When an isolated pair of neutral Mn and W atoms (lowest electronic state found, head-on collision, by centre-of-mass energy) is calculated with scalar-relativistic LDA (remark: not checked against measurements), the minimum internuclear distance at a collision energy of 300 eV is 0.835 Å, the minimum internuclear distance at a collision energy of 1000 eV is 0.633 Å and the minimum internuclear distance at a collision energy of 3000 eV is 0.458 Å.
When a Zn atom (with a share of the trapped electrons; neighbours O at 1.92, 1.95 and 2.41 Å; nearest metal Ga at 2.57 Å; 1.67 Å from the defect) at an O vacancy (charge 0; the missing O was bonded to 1 In, 2 Ga and 1 Zn; nearest metals Zn at 1.7 Å, Ga at 1.8 Å, Ga at 1.9 Å, In at 2.5 Å and Zn at 3.7 Å) in amorphous InGaZnO<sub>4</sub> with a low mass density of 5.24 g cm⁻³ is calculated with LAK on r²SCAN geometries (remark: such values missed their lab check; a learned potential made the glass), the ⁶⁷Zn quadrupolar coupling constant C_Q is 38.2 MHz and the quadrupole asymmetry parameter η is 0.22.
We ran ωB97M-V//ωB97X-D3(BJ) on gaseous NbCl5(PH3) (name: pentachloro(phosphine)niobium) and found that its Cl 3p contribution to the hole orbital after ionisation without geometry relaxation is 57 %, its P 3p contribution to the hole orbital after ionisation without geometry relaxation is 28 %, its P 3s contribution to the hole orbital after ionisation without geometry relaxation is 7 %, its H 1s contribution to the hole orbital after ionisation without geometry relaxation is 4 % and its rms radius of the orbital vacated by ionization without geometry relaxation is 2.4 Å.
We ran DFT-PBEsol on Co at the Cu/SiO<sub>2</sub> coincidence phase boundary, (111) plane of Cu against the O-terminated (0001) plane of α-quartz SiO<sub>2</sub> (1 solute per 0.66 nm², 4:1 surface unit cell match, twist angle 0°, SiO<sub>2</sub> strain 2.8% and 2.8%) (remark: not checked against measurements; an idealized interface, with no sites tried inside the SiO2) and found that its lowest segregation energy, referenced to a substitutional site in bulk Cu (negative values favour segregation) is -0.05 eV.
We ran DFT-HSE06 on an adatom of W on free-standing monolayer WS2 (2H) under 2% biaxial compression (remark: the same atoms are lower as another defect; such values missed their lab check) and found that its ε(+1/0) − E<sub>v</sub> is 0.93 eV, its E<sub>c</sub> − ε(+1/0) is 1.62 eV and its charge-state transition energy E(+1/0) on the absolute vacuum scale is -5.10 eV.
We ran DFT-r2SCAN on an isolated [110] nanowire with a diameter of 0.55 nm, made of Ag in Fm-3m (4 atoms/cell, 300 K, I ∥ wire axis) (remark: not checked against measurements) and found that its G<sub>ball</sub> is 3.00 G₀, its Sharvin conductance per unit cross section G<sub>Sh</sub>/A is 0.976 ×10¹⁵ S/m², its ratio of ballistic conductance per cross-sectional area to that of the bulk is 1.08 and its σ/σ<sub>bulk</sub> (same constant τ) is 1.05.
When a Mo atom (bonded to 6 C) of intact adsorbed Mo(CO)6 on OH-terminated m-HfO<sub>2</sub>(-111) (terminal OH: 2.3 nm⁻², bridging OH: 2.3 nm⁻²) (θ = 0.76 nm⁻²) is calculated with r²SCAN ΔSCF on r²SCAN+rVV10 geometries (remark: not checked against measurements; a bond of the surface opens; less sure for a transition metal in a compound), the core-level Mo 3d5/2 binding-energy shift (relative to Mo bonded to 6 C in gaseous hexacarbonylmolybdenum) is -1.60 eV, the initial-state part of the Mo 3d5/2 shift (relative to Mo bonded to 6 C in gaseous hexacarbonylmolybdenum) is -0.49 eV and the final-state (screening) part of the Mo 3d5/2 shift (relative to Mo bonded to 6 C in gaseous hexacarbonylmolybdenum) is -1.11 eV.
When a Si atom (bonded to 1 H at 1.47 Å and 3 Si at 2.38 to 2.43 Å; 0.8 Å into the Si from the interface) in a stack of SiO2 on Si(001) (model 4) is calculated with r²SCAN ΔSCF on HSE06 geometries (remark: atoms' shifts narrowly missed their lab check; one small model of the interface; the frozen core made Si's shifts 12% too large in test molecules), the Si 2p chemical shift from the average binding energy in the bulk-like region of the elemental Si is 0.25 eV.
When Sn(NMe2)4 adsorbed on Si(110), with one H on each top Si atom (not dissociated, surface concentration 0.80E14 cm-2) is calculated with HSE06-D3//r²SCAN+rVV10 (remark: not checked against measurements), the binding energy to the surface (negative if bound) is -0.69 eV.
When Ni incorporated on the Al sublattice in YAG (Y<sub>3</sub>Al<sub>5</sub>O<sub>12</sub>) in Ia-3d (at the 16a Wyckoff position, CN = 6 (O), d<sub>avg</sub> = 1.92 Å, Δμ<sub>i</sub> = 0 for all exchanged species, referenced to the pure elements) is calculated with rev-vdW-DF2 with HSE06 band edges (remark: not checked against measurements), the formation energy for E<sub>F</sub> in the middle of the band gap is 6.45 eV and the ground-state defect charge for E<sub>F</sub> − E<sub>V</sub> = E<sub>g</sub>/2 is -1 e.
When MoH(cyclo[CCHCHCHCH])(CO)3 adsorbed on Mo(110) is calculated with rev-vdW-DF2 (remark: some starts fell apart, so it may be short-lived), the shortest bond from adsorbate Mo to surface Mo is 2.55 Å, the smallest bond length between C of the adsorbate and Mo of the surface is 2.17 Å, the smallest bond length between O of the adsorbate and Mo of the surface is 2.08 Å, the smallest bond length between H of the adsorbate and Mo of the surface is 1.91 Å, the maximum Mo–C bond distance in the adsorbate is 2.24 Å and the maximum C-C bond length within the adsorbate is 1.48 Å.
We ran DFT-r2SCAN on antipolar orthorhombic Hf<sub>0.5</sub>Zr<sub>0.5</sub>O<sub>2</sub> (space group Pbca) in which lanthanum and aluminum substitute for 6.25% and 6.25% of the cations, respectively, and 3.12% of the oxygen sites are left empty to compensate (σ = 0, single SQS configuration, Hf<sub>14</sub>Zr<sub>14</sub>La<sub>2</sub>Al<sub>2</sub>O<sub>62</sub>) (remark: not checked against measurements) and found that its shortest pseudocubic lattice parameter is 5.063 Å, its intermediate axis length of the pseudocubic unit cell is 5.125 Å and its longest edge of the pseudocubic cell is 5.210 Å.
We ran r²SCAN+rVV10 on the reaction OH(surface) + 1/2 F2(g) → F(surface) + 1/2 O2(g) + 1/2 H2(g) on hydroxylated wurtzite ZnO(0001), with 5.6 bridging OH per nm², after replacing 5.5 OH per nm² by F (1.08 nm² cell) (remark: not checked against measurements; the polar slab has an unscreened field) and found that its coverage-averaged reaction energy, 0 → this coverage is -0.70 eV.
We ran DFT-r2SCAN on B incorporated on the Ga sublattice in GaAs (charge state 0) (remark: such values missed their lab check; one k-point can split like atoms by about 0.3 eV) and found that its mean initial-state As 3d binding energy shift of 4 atoms at 2.2 Å from the defect centre, relative to the pristine crystal is 0.23 eV.
We ran r²SCAN+rVV10 on polar orthorhombic (Pca21) HfO2 with Gd on 6.25% of the cation sites and compensating vacancies on 1.56% of the O sites ((111) film at -3% biaxial strain, one quasi-random Hf30Gd2O63 cell, single domain, axis 1 the long one and 3 along the polarization as counted from fluorite) (remark: not checked against measurements) and found that its effective thin-film piezoelectric coefficient d<sub>33</sub>,f (substrate-clamped, along the surface normal) is -4.36 pm/V.
When RuCp2 adsorbed on bare MgO(100) (not dissociated, surface concentration 0.71E14 cm-2) is calculated with r²SCAN+rVV10, the minimum non-bonding separation of adsorbate H from surface Mg is 2.98 Å.
We ran r²SCAN+rVV10 on rescaled r²SCAN geometries on H migration by the interstitial mechanism in ZrC in Fm-3m (remark: not checked against measurements) and found that its E<sub>m</sub> (3D diffusion, without ZPE) is 0.72 eV and its energy barrier to diffusion in 3D with zero-point vibrational energy from r2SCAN is 0.56 eV.
We ran r²SCAN+rVV10 on SiMe3(OH) adsorbed on bare C54-TiSi2(001) (coverage 0.64 per nm², intact) (remark: the thin slab distorts; the surface is metastable, as it has a lower form) and found that its adsorbate charge state from Bader charge analysis (net charge, electron gain negative) is -0.03 e and its Φ(with adsorbate) − Φ(without adsorbate) is -0.64 eV.
We ran HSE06 ΔSCF on an O atom (bonded to 2 Ga at 1.86 to 1.96 Å and 1 Zn at 1.93 Å; 3.1 Å from the defect's centre; 3.4 Å into the amorphous InGaZnO4 from the interface) at an O vacancy with added 2 F (charge 0; 2.9 Å into the amorphous InGaZnO4 from the interface) in a stack of a-SiO<sub>2</sub>/a-InGaZnO<sub>4</sub> stack (model 2) (remark: atoms' shifts narrowly missed their lab check; one small model of the interface; includes a wider rearrangement of the stack) and found that its O 1s binding energy shift relative to the average inside the defect-free amorphous InGaZnO<sub>4</sub> is 0.00 eV.
We ran PBEsol on r²SCAN+rVV10 geometries on an Y_Zr + V_O complex at the (010)-plane 180° domain wall in Pca2₁ orthorhombic ZrO<sub>2</sub> (DW with no tetragonal-mode reversal or polar-layer shift, charge state +1, complex at (0, 0, 0) and (0.25, -0.25, -0.25) of the nonpolar parent, 3-coordinate O site, 54 Å² of DW per complex) (remark: not checked against measurements; uncorrected for its images' field, which can attract the wall; the defect changes its form as the wall passes) and found that its magnitude of ΔE between the domains on either side of the wall is 0.033 eV.
We ran HISS on regular network O atom close to the interface of amorphous HfO<sub>2</sub> on amorphous InGa<sub>3</sub>Zn<sub>2</sub>O<sub>8</sub> (0.9 Å into the amorphous HfO2 from interface 2, total charge +1, reaction: O-H → H on another O, sought towards the channel's middle) (remark: one path at one site in one model; the reactants have a lower arrangement; not checked against measurements) and found that its forward activation energy is 0.62 eV and its ΔE<sub>rxn</sub> is -0.17 eV.
We ran DFT-r2SCAN on t-phase ZrO<sub>2</sub> (P42/nmc) with 3.12% Zn (cation-site basis) and 1.56% compensating O vacancies (O-site basis) (epitaxial constraint: polar phase (111), biaxial strain -2%, orientation of lowest energy for this phase, 1 SQS, Zr<sub>31</sub>ZnO<sub>63</sub>) (remark: not checked against measurements) and found that its one third of the trace of the optical dielectric tensor is 4.99.
We ran PBEsol ΔSCF on r²SCAN+rVV10 geometries on a B atom (bonded to 3 H, and to O of the surface) of intact adsorbed BH3 on α-cristobalite SiO<sub>2</sub>(101) with 4.9 Q³ silanols/nm² (θ = 0.61 nm⁻²) (remark: its lab check passed, but had no case like this) and found that its B 1s BE (vs. E<sub>vac</sub> of the adsorbate-free surface, one-point calibration to experiment) is 195.07 eV.
We ran ωB97M-V/C-PCM//B3LYP-D4 on Si–Si bond scission in SiH(SiH<sub>3</sub>)<sub>2</sub>-SiH<sub>3</sub> (Si cluster model) by aqueous F⁻ in the presence of NH<sub>4</sub>⁺ (associative reaction path, 1 M etchant as a preformed complex, 3 added explicit waters) (remark: this method missed its lab check; the change with temperature is unreliable) and found that its log10 of the pseudo-first-order Eyring rate constant per bond in s⁻¹ at 80 °C and 1 mol/L preassociated etchant is -6.1.